crystal & case & functional & remark & result \\
\hline
Mn_5 on bare Si(100)-p(2×2) with tilted (buckled) dimers & lowest heaped or upright form & r²SCAN+rVV10 & may include a change of the surface itself; an atom lies within the surface & shortest Mn-Mn distance in the cluster 2.58 Å; d_min to surface Si 2.47 Å; net Bader charge of the cluster 2.16 e; cluster-projected net spin moment, Hirshfeld scheme 4.5 μ_B; binding energy of the cluster to the surface, relative to the free cluster in the same frozen geometry (positive if bound) 9.79 eV \\
bare Ta(110) & F atom (bonded to 3 Ta of the surface; one of 5 alike) of reacted SF6 (split into FS (on Ta) and 5 × F (on Ta)), coverage 0.81 per nm² & RPBE ΔSCF on r²SCAN+rVV10 geometries & not checked against measurements; other products may be lower & F 1s binding energy shift relative to F bonded to S in gas-phase SF6 (work function of the adsorbate-free surface added) -4.49 eV \\
zinc-blende gallium arsenide & Au_{i} defect, charge +1, no free-carrier scattering & r²SCAN + T-matrix and Boltzmann transport & this method missed its lab check on dopants that give free carriers; the defect's scattering is probably a little low & lattice thermal conductivity at 300 K for a defect concentration of 1 × 10¹⁷ cm⁻³ 42.3 W/m-K; phonon heat conductivity for 1 × 10¹⁸ defects per cubic centimetre at 300 K 40.6 W/m-K; κ_L at 300 K with 1 × 10¹⁹ defects/cm³ 33.0 W/m-K; lattice thermal conductivity at 300 K for a defect concentration of 1 × 10²⁰ cm⁻³ 17.0 W/m-K; κ_lat(300 K) at a defect concentration of 1×10²¹ cm⁻³ 5.73 W/m-K \\
surface step WCl5* + Si* → WCl4* + SiCl* on the Si-terminated tetragonal WSi2(112) surface carrying 14.5 preadsorbed Si per nm² & 1.24 nm² cell & optB88-vdW//rev-vdW-DF2 & this method puts whole depositions too far uphill; the surface itself rearranges; an adsorbed state may be short-lived; the layer rearranges into a lower form than its reference; the search may have missed a lower arrangement of the layer & ΔE of reaction with adsorbates at infinite separation -0.78 eV \\